DFT results

Hg2Be3S3Te2 (I-4m2, tetragonal) by HSE → density 5.974 g/cm³, mean distance to the nearest neighbour 2.353 Å, lattice constant a 3.880 Å, lattice constant c 28.79 Å, mean distance from the Be site to its 4 nearest neighbours 2.281 Å
altaite (lead monotelluride) by HSE → calculated band gap 1.22 eV; vs lab value: band gap = 0.3 eV (approximate)
C6H12Te2 (P-1), on the lattice of C6H12Se2 by rVV10 (remark: doubtful) → hole mass (harmonic mean over directions) 3.379 m_e
Hf2Nb3RuN6 (Amm2) by r²SCAN → volume 11.1 Å³ per atom
NbSTe (F-43m, cubic), lattice parameters set to PtSTe values by SevenNet-0 (machine-learned potential) → shear modulus (Hill average) 8.55 GPa, Young's modulus (Hill average) 23.92 GPa, elastic constant C11 50.91 GPa, elastic constant C12 34.05 GPa, elastic constant C44 8.62 GPa, Poisson's ratio (Hill average) 0.400
CdMg2Ge4O7 (R3m, rhombohedral) by GGA-PBEsol → formation energy -1.34 eV per atom
Zn2HgTe3 (P1), +2.4% uniaxial strain along [001] by GGA-PBEsol → energy relative to the unstrained cell 2.706 meV/atom, uniaxial stress, positive in tension 1.345 GPa
VSrB4 (P6/mmm, hexagonal), lattice parameters set to SrTiB4 values by SOGGA → calculated band gap 0.00 eV
Lu2Sr2BaO6 (I4/mmm, tetragonal), lattice parameters set to BaSr2Sc2O6 values by r²SCAN → hole mass (harmonic mean over directions) 2.167 m_e
Al3BN2P2 (P3m1, trigonal) by SevenNet-l3i5 (machine-learned potential) → shear modulus (Hill average) 47.83 GPa, Young's modulus (Hill average) 127.8 GPa, elastic constant C11 189.4 GPa, elastic constant C12 90.91 GPa, elastic constant C13 89.75 GPa, elastic constant C33 254.8 GPa
Al3Ga2P5 (R3m, rhombohedral) by r²SCAN → electron effective mass 0.35 electron masses
InPbSb (P63mc), -3% biaxial strain in the (0001) plane by GGA-PBEsol → volume 29.5 Å³ per atom